DFT results

[AM05] BaSrPtO3 (C2/m), (100) surface, 6.5 Å film: electron affinity = 1.34 eV